Calculated properties

amorphous InGaZnO4, O atom (bonded to 1 In, 2 Ga and 1 Zn; 3.93 Å from the defect) at an O vacancy (charge +2; the missing O was bonded to 1 In, 1 Ga and 2 Zn; nearest metals Zn at 1.9 Å, Ga at 2.1 Å, Zn at 2.5 Å, In at 3.0 Å and Ga at 3.1 Å) by LAK on r2SCAN geometries (remark: such values missed their lab check; a learned potential made the glass) => ¹⁷O quadrupolar coupling constant C_Q -2.64 MHz